DFT results

DFT (PBEsol) predicts that the (100) surface of TiSiO4 (Cmmm) (12.6 Å film) (remark: doubtful: it includes the strain energy of another functional's geometry) has a surface energy of 0.81 J/m2.
DFT (PBEsol) predicts that the (101) facet of β-Zn2BaAs2 (3.9 Å thick) has a surface energy of 0.63 J/m2.
DFT (PBEsol) gives the (100) facet of SnSi2CGe2 (Imm2) (5.6 Å thick) (remark: doubtful: it includes the strain energy of another functional's geometry) a surface energy of 1.23 J/m2.
DFT-LDA predicts that the (10-10) surface of wurtzite AlAs (P63mc) (3.5 Å film) (remark: doubtful: it includes the strain energy of another functional's geometry) has a surface energy of 0.67 J/m2.
DFT (PBEsol) predicts that the (010) facet of alpha-V2O5 (Pmmn) (17.3 Å thick) has a surface energy of 0.70 J/m2.
vdW-DF-cx predicts that the (11-20) facet of CrAgS2 (R3m) (6.9 Å thick) (remark: doubtful: it includes the strain energy of another functional's geometry) has a surface energy of 0.94 J/m2.
DFT (PBE) predicts that the (110) facet of ordered Ge0.5Si0.5O2 (C222_1) (15.2 Å thick) has a surface energy of 0.90 J/m2.
DFT (PBE) gives the (11-20) facet of CuAgLa (P-6m2) (11.5 Å thick) a surface energy of 0.99 J/m2.
DFT-LDA gives the (100) facet of CuAl (C2/m) (4.3 Å thick) (remark: doubtful: it includes the strain energy of another functional's geometry) a surface energy of 1.20 J/m2.
In experiments on Bi (phase not stated), the mean surface energy is 0.55 J/m² (523 K). DFT (PBE) predicts that the (11-20) surface of rhombohedral Bi (R-3m) (13.8 Å film) has a surface energy of 0.37 J/m2.
PET-MAD-S 1.6 (machine-learned potential) predicts that the (010) surface of VTaNbC3 (Imm2) (6.6 Å film) has a surface energy of 1.58 J/m2.
MACE-MPA-0 (machine-learned potential) gives the (10-10) facet of Hf2CO (R-3m) (3.7 Å thick) a surface energy of 2.28 J/m2.